DFT results

Task: estimate the transition-state theory on optB88-vdW//r²SCAN+rVV10 (no better than guessing on published processes) result for the initial uptake of tetrakis(dimethylamido)hafnium after the inhibitor trimethoxy(propyl)silane (100 Pa; a full layer wherever it stays) on bare W(110) versus AlN(0001), with NH₂ on three in four of the top Al atoms and NH₃ on the rest (at 10 Pa precursor) (remark: r2SCAN+rVV10 missed its lab check on sticking probabilities; first steps on ideal surfaces, not a film's selectivity; this approach missed its lab check on selectivity).
Answer: log10 uptake rate on W(110) minus log10 uptake rate on AlN at 150 °C -7.8